the reaction IrH(PF3)3* → IrH(PF3)2* + PF3* on Si-terminated IrSi(011) (axes b < a < c); rev-vdW-DF2; dTS(Ir-P), breaking bond: 3.04 Å; magnitude of the imaginary vibrational wavenumber at the saddle point, slab kept rigid: 76 1/cm; Bader charge on the adsorbate in the transition state (net): -0.42 e; zero-point energy correction to the forward activation energy: -0.03 eV
scission of surface-bound Ir(PF₃)₃ into surface-bound Ir(PF₃)₂ and PF₃ on the Al/Ir termination of IrAl(110); rev-vdW-DF2 (remark: a lower path, on which other bonds change too, may exist); dTS(Ir-P), breaking bond: 3.40 Å; magnitude of the imaginary vibrational wavenumber at the saddle point, slab kept rigid: 28 1/cm; Bader charge on the adsorbate in the transition state (net): -0.98 e; zero-point energy correction to the forward activation energy: -0.04 eV